According to r2SCAN+rVV10, CF adsorbed on bare anatase TiO2(101) (coverage 0.86 per nm², intact) (remark: a self-trapped state could be lower; the gap nearly closes, so it's sensitive to the cell and method; at best metastable, as a reacted form is lower in r2SCAN+rVV10; a bond of the surface opens) has a change in nonlocal dispersion energy on adsorption of -0.13 eV, a ΔZPE_ads of 0.14 eV and a maximum adsorbate vibrational wavenumber (harmonic approximation) of 1569 1/cm.
According to r2SCAN+rVV10, OH adsorbed on AlN(0001), with OH on three in four of the top Al atoms and H2O on the rest (coverage 1.00 per nm², reacted: OH2 (with H from the surface, unbound)) (remark: the slab has an unscreened polarization field; the surface is metastable, as it has a lower form) has a change in nonlocal dispersion energy on adsorption of -0.10 eV.
According to r2SCAN+rVV10, InMe3 adsorbed on bare GaSb(110) (coverage 0.63 per nm², reacted: split into InC2H6 (on Sb) and CH3 (on Ga), 1 In-C bond opened) has a change in nonlocal dispersion energy on adsorption of -0.44 eV.
According to r2SCAN+rVV10, ClF3 adsorbate on a bare β-Si3N4(0001) slab (coverage 0.67 per nm², reacted: split into Cl (on N) and 3 × F (on Si), 3 Cl-F bonds opened) (remark: the surface is metastable, as it has a lower form) has a change in nonlocal dispersion energy on adsorption of -0.28 eV.
At the r2SCAN+rVV10 level, ClF3 adsorbate on a clean GaN(10-10) substrate (coverage 1.01 per nm², reacted: split into Cl (on N) and 3 × F (on Ga), 3 Cl-F bonds opened) shows a change in nonlocal dispersion energy on adsorption of -0.25 eV.